Simulation summary

1. vertical stack of monolayer SnSe2 (top) and polar monolayer CuInP2Se6 (bottom), √3×√3-on-1×1 stacking rotated by 30°, strain put on the polar layer, its polarization switched from pointing away from SnSe2 to pointing toward it: rev-vdW-DF2 (remark: not checked against measurements; sensitive to the choice of valence shells) change in energy -0.81 meV/Å²